LDA predicts that an antiparallel bilayer of SnSe2 on GaSe sliding from AbbA BaC to AbbA CbA stacking (sites lettered from the bottom, anions in capitals, strained to a common lattice) (remark: not checked against measurements; the LDA lacks long-range dispersion) has an interlayer binding energy (in AbbA CbA stacking) of 10.92 meV/Å².
r2SCAN with spin–orbit coupling + Boltzmann transport with a constant relaxation time gives IrGe in No. 62 (r2SCAN structure, axes b < a < c) (remark: the same calculation in r2SCAN missed its lab check on Hall coefficients for a constant mean free path; so anisotropic that a polycrystal's value can lie far from the mean) an ordinary RH at 295 K (H ∥ a, low-field limit, negative if electron-like) of 1.25 ×10⁻¹⁰ m³/C, an ordinary low-field Hall coefficient RH for B ∥ b at 295 K (negative for electrons) of 0.611 ×10⁻¹⁰ m³/C, a low-field ordinary RH (295 K, H ∥ c) of 1.80 ×10⁻¹⁰ m³/C and a direction-averaged ordinary low-field Hall coefficient RH at 295 K (negative for electrons) of 1.22 ×10⁻¹⁰ m³/C.
PBEsol gives Nb(Cu) in theta-CuAl2 (remark: not checked against measurements) a trace of the relaxation volume tensor of 13.9 Å3, a rate of change of formation energy with (001) in-plane biaxial tensile strain of -109 meV/% and a ∂E_form/∂ε for [100] uniaxial loading with free lateral relaxation, tensile strain positive of -36 meV/%.
HSE06-D3(BJ)//r2SCAN+rVV10 gives the reaction SiH3CH3(g) → SiH2CH3* + H* (dissociative adsorption) at the two atoms of one dimer (bare Ge and bare Ge) on clean Ge(001)-2×1, strained by −3.0% in its plane (2.41 nm² cell) (remark: not checked against measurements) an adsorption energy before reaction, E(adsorbed) − E(separated) of -0.62 eV and a reaction energy relative to the separated reactants of -1.69 eV.
PBEsol gives a 6-atom Rh cluster on bare TiN(100) (unreacted with the surface) (remark: the same calculation in r2SCAN+rVV10 missed its lab check; a larger cell may hold a lower, longer shape) an energy of the heaped or upright form less the flat-lying form of -0.86 eV.
r2SCAN predicts that an O atom (bonded to 1 Ga and 2 Zn; 3.63 Å from the defect) at interstitial H (charge +1; as a hydroxyl; nearest metals In at 2.5 Å, Zn at 2.6 Å, Zn at 2.8 Å, Ga at 2.9 Å and Zn at 3.2 Å) in low-density a-InGaZnO4 (ρ = 5.53 g/cm³) (remark: not checked against measurements; a learned potential made the glass; without the cell's charged background, about 0.2 eV higher per unit of positive charge; with the core hole its sign may differ) has a ΔEB(O 1s, initial state) with respect to the pristine-film O average of 0.02 eV and a ΔEB(O 1s, initial state) with respect to the same site in the defect-free cell of 0.02 eV.
HSE06 gives monoclinic P21/c HfO2 doped with 50% Zr on the cation sites (stress-free, one quasi-random Hf16Zr16O64 cell) a calculated Eg (counting any defect levels) of 5.43 eV.
r2SCAN with spin–orbit coupling + Boltzmann transport with a constant mean free path gives Li3In2 in No. 166 (r2SCAN structure) (remark: not checked against measurements) a transverse orbital magnetoresistance Δρ/ρ at Bλ = 100 T nm (averaged over three axes) of 0.64 %, a transverse orbital magnetoresistance Δρ/ρ at Bλ = 1000 T nm (averaged over three axes) of 21 %, an orbital Δρ/ρ (B ∥ I, three-axis average, Bℓ = 100 T nm) of 0.32 % and an orbital Δρ/ρ (B ∥ I, three-axis average, Bℓ = 1000 T nm) of 16 %.
transition-state theory on rev-vdW-DF2//r2SCAN+rVV10 predicts that the reaction O-H* + MoCl5 → O-MoCl4* + HCl at a full inhibitor layer of bis(dimethylamino)dimethylsilane (bound by SiMe2(NMe2)2 + H* → SiC4H12N* + C2H7N; 2.0 per nm²) on amorphous TiO2 with 4.1 OH per 100 Å² of surface (1.46 nm² cell, gas at 10 Pa) (remark: not checked against measurements; one patch of a glass that a learned potential made; the adsorbed precursor is ionized, so this holds only at about one per cell; with estimated vibrations) has a log10(r_net / s⁻¹) per site at 250 °C, competing reactions neglected of 0.8, a log10(r_net / s⁻¹) per site at 400 °C, competing reactions neglected of 0.5 and a log10(r_net / s⁻¹) per site at 550 °C, competing reactions neglected of 0.4.
PBEsol + Boltzmann transport gives fcc copper (111) surface with one adsorbed sulfur atom per cell (89 Å² surface cell) (remark: the same calculation in r2SCAN missed its lab check) a complement of the specularity parameter, 1 - p (0 for specular scattering) of 0.447, a one surface's contribution to (ρ − ρ0)d in a thick film of 5.17 μΩ cm nm, a diffuse-scattering cross-section of a single defect of 21.8 Å² and a ρt (defective) − ρt (clean), scaled to an areal defect density of 1 nm⁻² of 2.52 μΩ cm nm.
RPBE ΔSCF on r2SCAN+rVV10 geometries gives a surface Co atom (bonded to 7 Si, and to C of the adsorbate; 0.3 Å below the adsorbate-free surface's top heavy atom) beside intact adsorbed W(CO)6 on bare CoSi2(111), ending in a Si-Co-Si trilayer (coverage 0.91 per nm²) (remark: its lab check passed, but had no case like this; partly dissociated, with a bond stretched by over 18%; at best metastable, as a reacted form is lower) a Co 2p3/2 binding energy shift relative to the substrate peak of 0.49 eV.
DD-RSH-CAM predicts that As(S) in molybdenite (MoS2) in No. 194 (remark: this method missed its lab check) has a most positive stable charge state of 0.00 e and a lower end of the stable charge-state range of -1 e.